{"formula": "α-cristobalite SiO2(101) with 4.9 single silanols per nm²", "case": "band of the bend of OH bonded to Si (mixed with the Si-O stretch of OH bonded to Si; motion of the slab's own bonds; 6 modes per cell) at the reacting site after the step O-SiMe3* + WF6 → O-WF5* + SiMe3F (earlier: SiMe3(NMe2) binds at O-H and loses NMe2 as HNMe2), 1.6 nm² cell", "xc": "r2SCAN+rVV10", "remark": "not checked against measurements; the product may have lower forms", "infrared intensity (per cell, field normal to the surface) [km/mol]": 370}